Calculated properties

Formula; Theory; Remark; d_min(Si–Ti), adsorbate Si to surface Ti [angstrom]; d_min(H–Ti), adsorbate H to surface Ti [angstrom]; Longest Si–H bond in the adsorbed species [angstrom]; d_Si–I of the adsorbed species [angstrom]
SiH3I* on Si-terminated TiSi2(021) (C49 phase, cell with a < c < b); rev-vdW-DF2; some starts fell apart, so it may be short-lived; 3.00; 1.90; 1.56; 2.48